DFT results

Compound & Symmetry & System & Theory & Remark & Ionization potential [eV] \\
\hline
GaAl3As3Sb & P3m1 & (11-20) surface, 10.2 Å film & HSE06 & - & 5.43 \\
(11-20) Al2In3N2P3 surface & R3m & 5.7 Å film & HSE06 & - & 5.74 \\
(010) Ge4SnTe5 surface & Cm & 4.2 Å film & rev-vdW-DF2 & - & 4.41 \\
GaIn3Se3Te & - & 2D form & r2SCAN & doubtful & 6.13 \\